Simulation summary

Formula	Symmetry	Case	Theory	Remark	Result	experiment
single-silanol-terminated (101) surface of α-cristobalite SiO2 with a hydroxyl density of 4.9 nm⁻²	-	etch step (*CH2)SiF3 + HF(g) → *CH3 + SiF4(g) (HF breaking the last Si-C back bond), 1.63 nm² supercell	HSE06-D3(BJ)//r²SCAN+rVV10 with a CCSD(T) cluster correction	r2SCAN+rVV10 missed its lab check on barriers	ΔE‡ relative to the adsorbed reactants 2.17 eV; transition state energy ETS referenced to the free reactants 1.60 eV; Ea,rev (from adsorbed products) 2.88 eV	-
zinc blende carborundum	-	aluminum–boron complex (Al_Si–B_C), ground-state configuration in each charge state	r²SCAN	the pair may not be bound; not checked against measurements	ε(-1/-2) − Ev 1.70 eV; rate of change with pressure of ET − EV for the (-1/-2) level 4 meV/GPa; pressure coefficient of EC − ε(-1/-2) -7 meV/GPa	-
asymmetric 61.9° grain boundary (1 -5 5)/(-7 -1 1) (Σ17) in fcc Al	-	-	r²SCAN	-	excess volume per unit interface area 0.28 Å	-
TaN (tantalum(III) nitride)	P-62m	indium diffusion via vacancies, substituting for Ta, as a complex with a vacant Ta site	r²SCAN	-	q_Bader(In) at the transition state 1.63 e; In magnetic moment at the saddle point 0 μB; saddle-point relaxation volume 3.9 Å3; shortest In–N separation in the transition-state geometry 2.23 Å	-
monoclinic zirconium(IV) oxide	P2_1/c	silicon–vacancy complex (Si_Zr–Vac_O), charge +1, spin 1/2, on the O site with 3 Zr at a mean 2.09 Å, about C1 symmetry, nucleus: Si with 4 O at 1.66 to 1.70 Å, part of the defect, 3.36 Å from the atom with the most spin	HSE06	this charge is never the stable one	net spin within the atom's Voronoi cell 0.011 electrons; p-projected spin magnetization within the atom's PAW sphere -0.001 electrons; d contribution to the site's PAW-sphere spin magnetisation 0.001 electrons	-
amorphous mixed oxide of indium, gallium and zinc in the atomic proportions 1:1:2	-	O atom (of those within 4 Å) whose 1s level changes most at interstitial H (charge -1)	r²SCAN ΔSCF	not checked against measurements; a learned potential made the glass; some sites include a lasting rearrangement of the glass; most sites probably have a lower form	O 1s binding energy shift scatter (1σ, 33 sites) 0.38 eV	-
HF2⁻-induced splitting of Si(GeH3)3-OH (SiGe model cluster) at its Si–O bond under aqueous conditions	-	3 extra explicit H2O, [etchant] = 1 M, associative pathway	LC-ωPBE-D3(BJ)/SMD//B3LYP-D4	this method missed its lab check; in ωB97M-V/SMD it lies below a neighboring minimum, so is no barrier from that side	ΔG_TS2 (Si-O breaking + H transfer, T = 25 °C, relative to the free reactants) 40.0 kJ mol⁻¹	-
a shorted capacitor of tetragonal (P4mm) PbZr0.5Ti0.5O3 (001) between Au(001) electrodes	-	16 cation planes thick, ending in (Zr,Ti)O2 below and PbO above, ordered alloy, fcc Au strained to fit the film, abrupt single-domain model, polarized away from the top interface	RPBE on r²SCAN+rVV10 geometries	not checked against measurements; sensitive to the k-mesh	Ez in the film (+z along the out-of-plane polarization) -5.0 MV/cm	-
cubic rocksalt (B1) GaN with magnesium and tungsten substituting 37.5% and 12.5% of the cations, respectively	-	0 GPa, Ga24Mg18W6N48 quasirandom supercell, single configuration	PBEsol	not checked against measurements	a-axis lattice constant 4.303 Å	-
Re_5/1T-PtSe2 (monolayer)	-	best structure from the search, no reaction with the substrate	PBEsol	the same calculation in r2SCAN+rVV10 missed its lab check; rests on an intact structure that is metastable against reacting with the surface	per-atom dissociation energy of the supported cluster into isolated adatoms 2.53 eV; energy per metal atom referenced to the bulk phase of the metal 3.25 eV; binding energy per atom relative to free atoms (positive = bound) 5.54 eV; energy to split into supported clusters of 3 and 2 atoms 5.02 eV	-
beta-Ga2O3	C2/m	Be on Ga's site next to S on O's site, charge 0, spin 1/2, on the Ga site with 4 O at a mean 1.84 Å and the O site with 3 Ga at a mean 1.91 Å, about Cs symmetry	DD-PBE0 on HSE06 geometries	this charge is never the stable one	total spin population on the Be atoms 0.01 electrons; total spin population on the Ga atoms 0.00 electrons; total spin population on the O atoms 0.25 electrons; total spin population on the S atoms 0.74 electrons	-
Al3GaP4	P-43m	fluorine interstitial defect, ordered alloy, chemical potentials referenced to the elemental phases	rev-vdW-DF2 with HSE06 band edges	a lower state may be missing; not checked against measurements	E_form (EF at midgap) -2.60 eV; most stable charge state with the Fermi level at midgap -1 e	-
Sn(OH)3-OGa(OH)2(H2O) cluster (model of an In-, Ga-, Zn- or Sn-based oxide such as IGZO or ITO) undergoing Sn-O bond cleavage by HCl in aqueous solution	-	1 M pre-complexed etchant, +3 explicit H2O, new metal-ligand bond forms first	ωB97M-V/C-PCM//B3LYP-D4	this method missed its lab check; includes the metal's uptake of water; the metal may hold too few waters; forms with a further bridge, which can be much lower, were left out	Gibbs free energy of the first transition state (Sn-Cl bond formation) relative to the separated reactants at 25 °C -71.2 kJ mol⁻¹; Gibbs free energy of the intermediate (bond intact, new non-water ligand on the metal) relative to the separated reactants at 25 °C -134.3 kJ mol⁻¹; Gibbs free energy of TS2 (Sn–O bond cleavage) relative to the separated reactants at 25 °C -79.5 kJ mol⁻¹; Gibbs free energy of the product complex relative to the separated reactants at 25 °C -110.1 kJ mol⁻¹	-
Mn substituting for Si at the coincidence interface of C54 TiSi2(001) with Ta-terminated WC-type TaN(0001)	-	one solute atom per 1.38 nm², matched at 7:19 surface cells, rotated by 4.2°, TaN strained by -1.2% and -1.8%, with a the shortest axis and c the longest	PBEsol	the same calculation in r2SCAN missed its lab check; an idealized interface, with no sites tried inside the TaN; may depend strongly on the coverage; the conductor would break within itself first	Rice-Wang change in work of separation per solute atom, solute on the TiSi2 fracture surface (negative if embrittling) 0.36 eV	-
amorphous mixed oxide of indium, gallium and zinc in the atomic proportions 1:3:2	-	Ga atom (bonded to 4 O; 3.56 Å from the defect) at an O vacancy (charge +2; the missing O was bonded to 2 In, 1 Ga and 1 Zn; nearest metals Zn at 2.2 Å, In at 2.3 Å, In at 2.3 Å, Ga at 2.9 Å and Ga at 3.2 Å)	HSE06 on r²SCAN geometries	such values missed their lab check; a learned potential made the glass; the sign means little, as η is near 1	⁷¹Ga C_Q -18.5 MHz	-
MoSi2	I4/mmm	F migration by the interstitial mechanism, in the slowest direction, along [001]	PBEsol + harmonic transition-state theory on rescaled r²SCAN geometries and vibrations	not checked against measurements; most of the impurity would be trapped at vacancies, so a measured diffusivity would be lower	common logarithm of the diffusion constant in m² s⁻¹ at 100 °C -14.4; common logarithm of the diffusion constant in m² s⁻¹ at 400 °C -10.9; common logarithm of the diffusion constant in m² s⁻¹ at 800 °C -9.3; apparent activation energy of the diffusion coefficient at 400 °C 0.58 eV; log₁₀[D₀/(m² s⁻¹)] at 400 °C -6.5	-
gaseous GeF4	-	name: germanium tetrafluoride	binary-encounter-Bethe (BEB) theory on G0W0 levels//ωB97X-D3(BJ)	this method missed its lab check	peak electron-impact total ionization cross section (TICS) 6.90 Å²	-
In2O3 in the Ia-3 structure with 1.56% substitution of In by Si (4.8×10²⁰ cm⁻³)	-	uncharged dopants in a regular array, each next to 6 oxygen atoms, r2SCAN lattice as before doping, point symmetry -3 at the dopant, SOC ignored	TASK on r²SCAN geometries	not checked against measurements; another form is close in energy, and other methods may prefer it	Fermi level position with respect to the conduction band edge (EF − Ec) 0.759 eV	-
a free-standing (111) film of 5 cation layers cut from cubic (fluorite, Fm-3m) CeO2	-	with 3 × (O replaced by NH) on each face per 51 Å² cell	one-shot HSE06 on r²SCAN+rVV10 orbitals and geometries	not checked against measurements	γ_surf (mean of both faces, relative to the crystal and free NH3 and H2O at 0 K) 2.03 J m⁻²; energy relative to the bulk cubic (fluorite, Fm-3m) phase and free NH3 and H2O at 0 K 645.2 meV per cation; reaction energy relative to the bare film per O replaced by NH, with NH3 consumed and H2O released (negative if favorable) 1.298 eV	-
wurtzite gallium mononitride	P6_3mc	manganese–scandium complex (Mn_Ga–Sc_Ga), charge -1, spin 5/2, about Cs symmetry, nucleus: Ga with 4 N at 1.90 to 1.96 Å, 3.19 Å from the atom with the most spin, mean of 2 alike	r²SCAN on HSE06 geometries	the isotropic part lacks core polarization; in a test radical the isotropic part was over 25% off the all-electron value	⁶⁹Ga isotropic hyperfine coupling 10.9 MHz; ⁶⁹Ga anisotropic hyperfine parameter b (A∥ = a + 2b) 0.55 MHz	-
sinoite (disilicon dinitride oxide)	-	bismuth replacing silicon, M_tot = 1 μ_B at q = 0, M_tot = 0 μ_B at q = -1	r²SCAN + one-dimensional multiphonon theory with HSE06 coupling	other routes probably dominate; depends on where the coupling is taken; such values missed their lab check badly, and real capture can be far faster	σp(T = 300 K) for direct multiphonon capture of a hole at a defect of charge -1 8e-15 cm²	-
non-polar orthorhombic (Pbcn) Hf0.5Zr0.5O2 with Se on 1.56% of the anion sites	-	0 GPa, Hf16Zr16O63Se quasirandom supercell, single configuration	r²SCAN+rVV10	not checked against measurements	theoretical energy gap (counting any defect levels) 3.86 eV	-
gaseous CH2FO	-	name: fluoromethoxy radical	G0W0@ωB97X-D3(BJ)//ωB97X-D3(BJ)	not checked against measurements	binding energy of occupied level 13, counted from the highest, with levels of like energy grouped 23.0 eV; binding energy of occupied level 14, counted from the highest, with levels of like energy grouped 32.1 eV; binding energy of occupied level 15, counted from the highest, with levels of like energy grouped 33.6 eV; binding energy of occupied level 16, counted from the highest, with levels of like energy grouped 38.2 eV	-
NbSi2 (niobium disilicide)	P6_222	-	r²SCAN	-	formation energy -0.54 eV/atom	formation enthalpy -138.2 kJ/mol
rutile-type TiO2 with 1 Dy on the Ti sublattice and 1 F on the O sublattice per 16-formula-unit cell	-	lowest-energy configuration found, relaxed to zero stress, space group Cm, parent rutile axes with a ≤ b	PBEsol on r²SCAN+rVV10 geometries	this method missed its lab check; the rutile cell can't hold a distortion that may lower it	aa component of the electronic dielectric tensor 6.71; ε∞ (E ∥ b) 6.69; optical dielectric constant along the c axis 7.94	-
amorphous Ga-Zn oxide (Ga:Zn = 5:1)	-	O atom (bonded to 2 Ga and 1 Zn; 3.53 Å from the defect) at interstitial H (charge +1; as a hydroxyl; nearest metals Ga at 2.5 Å, Ga at 2.5 Å, Ga at 2.8 Å, Zn at 3.1 Å and Zn at 3.3 Å)	r²SCAN	such values missed their lab check; a learned potential made the glass	¹⁷O quadrupolar coupling constant C_Q 5.16 MHz; electric field gradient asymmetry parameter 0.65	-
(-111) facet of monoclinic HfO2 hydroxylated to 2.3 terminal and 2.3 bridging OH sites per nm²	-	band of the O-H stretch of hydrogen-bonded OH bonded to two Hf (the higher in wavenumber of 2 such; one mode per cell) at the reacting site before the step O-H* + O-MoO2Cl* → (O)2MoO2* + HCl (earlier: MoO2Cl2 binds at O-H and loses Cl as HCl), 1.3 nm² supercell	rev-vdW-DF2	other bonds also changed, which the equation doesn't show	average length of the stretching bonds 0.981 Å	-
TiCpCl3 adsorbed on Si-terminated C54-TiSi2(111) precovered with 5.1 I per nm²	-	1.36 nm² surface supercell	rev-vdW-DF2	this method missed its lab check on clean surfaces	Ead (negative = bound) -0.58 eV; ΔE_ads relative to the clean surface (positive = weaker adsorption) 0.01 eV	-
capacitor at V = 0 (film: wurtzite Zn0.67Mg0.33O (0001), both electrodes: NiAl (001) with Ni termination)	-	film thickness: 8 cation planes, alloy order: zigzag minority-cation chains, electrodes: CsCl-type NiAl strained to the film, interfaces: abrupt, single domain	r²SCAN+rVV10	not checked against measurements	minimum principal strain of the electrode matched to the film (tensile positive) -1.9 %; first principal strain ε1 of the electrode lattice-matched to the film (tension positive) 2.0 %	-
amorphous mixed oxide of indium, gallium and zinc in the atomic proportions 1:1:4	-	O atom (bonded to 1 In, 1 Ga and 2 Zn; 3.04 Å from the defect) at interstitial H (charge +1; as a hydroxyl; nearest metals Zn at 2.3 Å, Ga at 2.4 Å, Zn at 2.5 Å, Ga at 2.6 Å and Zn at 3.1 Å)	r²SCAN	not checked against measurements; a learned potential made the glass; includes a lasting rearrangement of the glass; without the cell's charged background, about 0.2 eV higher per unit of positive charge; with the core hole its sign may differ	initial-state O 1s core-level shift (CLS) from the mean O binding energy in the defect-free film 0.05 eV; O 1s BE shift (initial state only, same atom, defective minus pristine) 0.12 eV	-
gaseous Ta(SiH3)F4	-	name: tetrafluoro(silyl)tantalum	G0W0@ωB97X-D3(BJ)//ωB97X-D3(BJ)	not checked against measurements	binding energy of occupied level 1, counted from the highest, with levels of like energy grouped 10.6 eV; binding energy of occupied level 2, counted from the highest, with levels of like energy grouped 13.0 eV; binding energy of occupied level 3, counted from the highest, with levels of like energy grouped 13.1 eV; binding energy of occupied level 4, counted from the highest, with levels of like energy grouped 15.0 eV; binding energy of occupied level 5, counted from the highest, with levels of like energy grouped 15.3 eV; binding energy of occupied level 6, counted from the highest, with levels of like energy grouped 15.5 eV	-
P21/c ZrO2 with 6.25% of the cations replaced by Pr, charge-balanced by O vacancies at 1.56% site concentration	-	0 GPa, Zr30Pr2O63 quasirandom supercell, single configuration	HSE06 on r²SCAN+rVV10 geometries	not checked against measurements; 4f levels left out	theoretical energy gap (counting any defect levels) 4.95 eV	-